DFT results

[r2SCAN with HSE06 band edges] ScIn(BO3)2 in R-3, interstitial H atom (H_{i}), in the growth that favours it most: midgap formation energy = 1.27 eV